WC run on Bi2BrCl5, sheet (remark: doubtful: it includes the strain energy of another functional's geometry) finished: enthalpy of mixing from the two-dimensional end members BiBr3 and BiCl3 of the same structure type = 0.565 meV per atom